Calculated properties

According to DFT (PBEsol), an Al substitutional on Si (AlSi) (site 1 of 2) in coesite (silicon(IV) oxide) (1 in 8) has a total magnetic moment per cell of 1 Bohr magnetons and a maximum local spin moment of 0.150 Bohr magnetons.
According to DFT (PBE), a Ge substitutional on N (GeN) (site 2 of 4) in alpha-trisilicon tetranitride (1 in 16) (remark: doubtful) has a total magnetic moment per cell of 0.500 Bohr magnetons and a maximum local spin moment of 0.085 Bohr magnetons.
At the DFT (PBE) level, a neutral Sn vacancy (VSn) in tetragonal rutile tin(IV) oxide (24-atom cell) shows a total magnetic moment per cell of 3.997 Bohr magnetons and a maximum local spin moment of 0.559 Bohr magnetons.
According to r2SCAN meta-GGA, Pb substituting for In in wurtzite InP in P63mc (1 in 18) (remark: doubtful) has a total magnetic moment per cell of 0.500 Bohr magnetons and a maximum local spin moment of 0.058 Bohr magnetons.
According to DFT (PBEsol), a neutral Al-on-As antisite (AlAs) (next to 1 Al and 3 Ga) in AlGa2As3 in P21, monoclinic (24-atom cell) (remark: doubtful: the moment doesn't fit the electron count, so bands are partly filled on this k-mesh) has a total magnetic moment per cell of 0.767 Bohr magnetons and a maximum local spin moment of 0.071 Bohr magnetons.
At the r2SCAN meta-GGA level, an Ag substitutional on Pd (AgPd) in PdNa2C2 in P-3m1, trigonal (1 in 6) (remark: doubtful) shows a total magnetic moment per cell of 0.304 Bohr magnetons and a maximum local spin moment of 0.009 Bohr magnetons.
According to DFT (PBE), a P substitutional on O (PO) in antiperovskite Na3OCl (25% P) has a total magnetic moment per cell of 1 Bohr magnetons and a maximum local spin moment of 0.291 Bohr magnetons.
At the r2SCAN meta-GGA level, a neutral Cs vacancy (VCs) in hexagonal perovskite caesium magnesium chloride (30-atom cell) (remark: doubtful: the moment doesn't fit the electron count, so bands are partly filled on this k-mesh) shows a total magnetic moment per cell of 0.750 Bohr magnetons and a maximum local spin moment of 0.045 Bohr magnetons.
At the DFT (PBEsol) level, neutral interstitial H (H_i) in cubic aluminium nitride in F-43m, cubic (54-atom cell) (remark: doubtful) shows a total magnetic moment per cell of 0.329 Bohr magnetons and a maximum local spin moment of 0.002 Bohr magnetons.
According to DFT (PBE), Sb substituting for Cd (site 1 of 4) in Cd4Se3Te in Cm (6.25% Sb) (remark: doubtful: the moment doesn't fit the electron count, so bands are partly filled on this k-mesh) has a total magnetic moment per cell of 0.781 Bohr magnetons and a maximum local spin moment of 0.206 Bohr magnetons.
At the PBEsol+D3 level, a Si substitutional on Ga (SiGa) in a sheet of gallium monoselenide (1 in 18) (remark: doubtful) shows a total magnetic moment per cell of 0.396 Bohr magnetons and a maximum local spin moment of 0.018 Bohr magnetons.
At the revPBE level, a Nb substitutional on Ge (NbGe) in scheelite hafnium germanate (1 in 4) shows a total magnetic moment per cell of 1 Bohr magnetons and a maximum local spin moment of 0.727 Bohr magnetons.
At the PBE+D3(BJ) level, a neutral Si vacancy (VSi) (site 1 of 3) in Ge3Si3N8 in Cc, monoclinic (28-atom cell) shows a total magnetic moment per cell of 4 Bohr magnetons and a maximum local spin moment of 0.646 Bohr magnetons.
At the DFT (PBE) level, a P substitutional on Si (PSi) (site 4 of 6) in SiGe in P3m1, trigonal (1 in 18) (remark: doubtful) shows a total magnetic moment per cell of 0.000 Bohr magnetons and a maximum local spin moment of 0.000 Bohr magnetons.
According to DFT (PBE), a neutral Cl-on-P antisite (ClP) in Cs4PCl in Pmc21, orthorhombic (24-atom cell) (remark: doubtful: the moment doesn't fit the electron count, so bands are partly filled on this k-mesh) has a total magnetic moment per cell of 1.234 Bohr magnetons and a maximum local spin moment of 0.021 Bohr magnetons.
At the DFT-LDA level, a Ti substitutional on Sb (TiSb) (site 1 of 2) in GeSb2Se4 in R3m, rhombohedral (12.5% Ti) (remark: doubtful: the moment doesn't fit the electron count, so bands are partly filled on this k-mesh) shows a total magnetic moment per cell of 0.653 Bohr magnetons and a maximum local spin moment of 0.422 Bohr magnetons.